Compound & Space group & Functional & ε′(633 nm) & Imaginary part of the dielectric function at 633 nm \\
\hline
ZrCoB4 & Pbam & r²SCAN & 1.3 & 16 \\
orthorhombic LaSc$_{3}$Ga$_{4}$ & Pmma, #51 & r²SCAN & 1.3 & 25 \\